CN<sub>2</sub>Nb<sub>2</sub>V in Amm2, #38 / PBEsol (remark: without LO-TO splitting) / highest zone-center phonon 616 cm⁻¹
AlPd<sub>2</sub>Pt in P4/mmm, #123, fixed PtPd<sub>2</sub>In cell / PBEsol (remark: without LO-TO splitting) / highest zone-center phonon 182 cm⁻¹